First-principles data

HfAuCuZn (F-43m) by r²SCAN => formation energy -0.33 eV per atom
ordered AlP0.2Sb0.8(11-20) slab (R3m), film thickness 6.4 Å by HSE => mean distance to the closest neighbouring atom 2.562 Å, film thickness measured between the outermost atomic centers 4.908 Å, minimum interatomic distance 2.316 Å
antifluorite sodium selenide (Fm-3m), neutral Na vacancy defect, 24-atom simulation cell by RS-DDH => net spin magnetic moment per cell 1 Bohr magnetons, max. atomic spin moment m_s 0.151 Bohr magnetons
Ta3MoN4 (tantalum molybdenum nitride) (P2/m) by GGA-PBEsol => minimum interatomic distance 2.200 Å
calcium metagermanate(11-20) slab (R-3), film thickness 5.2 Å by r²SCAN => surface energy 0.87 J m-2
FeSi-type PdGa(001) slab, film thickness 14.6 Å by HSE => average DOS within approximately ±0.2 eV of the Fermi level 0.219 states/eV per atom
MgCu2SiS2Se2 (Fmm2), Ga incorporated on the Si sublattice, substitution level 1/4 by r²SCAN => cell parameter a 7.757 Å, length of lattice vector b 7.857 Å, lattice constant c 10.70 Å, average bond length at the dopant site (4 nearest neighbors) 2.340 Å, per-atom volume change ΔV/V_0 1.022 %
KCdSbCl6 (P312), (11-20) surface, 3.4 Å film by N12-SX => theoretical lowest direct bandgap 3.307 eV
Cd6SSe5(010) slab (Cmmm), film thickness 16.8 Å by GGA-PBEsol => surface energy 0.28 J m-2
Sr-Pd-Bi compound SrPd4Bi2 (P42/mnm), (100) face, film thickness 12.3 Å by HSE (remark: doubtful: it includes the strain energy of another functional's geometry) => surface energy 0.69 J m-2
BaMg2Sb2 (barium magnesium antimonide) (C2/c), Te incorporated on the Sb sublattice, substitution level 1/16 by MACE-MPA-0 (machine-learned potential) => substitutional energy -0.81 eV
HfTaW2Si2 (Fmm2) by AM05 (remark: doubtful: it includes the strain energy of another functional's geometry) => formation energy -0.45 eV per atom
Ca-Au-In compound CaAuIn (Pnma), Pb incorporated on the In sublattice, x_Pb = 12.5% by r²SCAN => cell parameter a 7.406 Å, length of lattice vector b 4.655 Å, lattice constant c 8.390 Å, average bond length at the dopant site (4 nearest neighbors) 2.914 Å, per-atom volume change ΔV/V_0 1.004 %
ScIn4AlN6 (scandium indium aluminum nitride) (C2) by BLYP => theoretical largest eigenvalue gap in the neighborhood of the Fermi level 1.153 eV, theoretical energy separation between the highest filled and lowest empty states 1.153 eV
Mg-Ru-Ga compound MgRuGa (Amm2), (100) face, film thickness 10.5 Å by r²SCAN+SOC => average DOS within approximately ±0.2 eV of the Fermi level 0.505 states/eV per atom
Ta2CrFe3 (R-3m) by DFT-LDA => average DOS within approximately ±0.4 eV of the Fermi level 1.350 states/eV per atom, spin polarization P close to the Fermi level -2.75 %, max. atomic spin moment m_s 0.121 Bohr magnetons
HfWO4 (hafnium tungsten oxide) (I41md), (100) face, film thickness 10.2 Å by r²SCAN => mean distance to the closest neighbouring atom 1.953 Å, film thickness measured between the outermost atomic centers 9.443 Å, minimum interatomic distance 1.810 Å
Mn-Co-Ga compound MnCo3Ga4 (P4/mmm), Ir incorporated on the Co sublattice (8-fold site), substitution level 1/12 by GAM (remark: doubtful: it includes the strain energy of another functional's geometry) => substitutional energy -0.79 eV
Hf3Ta3NbC7 (hafnium tantalum niobium carbide) (I4mm), P incorporated on the C sublattice (site 1 of 7), x_P = 7.14% by r²SCAN => average DOS within approximately ±0.4 eV of the Fermi level 0.266 states/eV per atom
HfTiPt2Se8 (P2/m) by r²SCAN+D3(BJ) => average DOS within approximately ±0.4 eV of the Fermi level 0.195 states/eV per atom
magnesium oxide (Ibam), neutral O vacancy defect (site 1 of 3), 48-atom simulation cell by HSE => theoretical largest eigenvalue gap in the neighborhood of the Fermi level 2.628 eV, theoretical energy separation between the highest filled and lowest empty states 2.329 eV [observed: undoped MgO (rock salt, Fm-3m): band gap 7.7 eV]
Rh-Hg compound RhHg2 (P4/mmm), neutral Hg-on-Rh antisite, 24-atom simulation cell by GGA-PBEsol => average DOS within approximately ±0.4 eV of the Fermi level 0.381 states/eV per atom
monoclinic lanthanum tantalate, Sc incorporated on the Ta sublattice, substitution level 1/4 by r²SCAN => substitutional energy 4.10 eV
Ge3S2I2 (C2/m), 2D form, 1L by HISS+SOC => E_vac − E_VBM 5.89 eV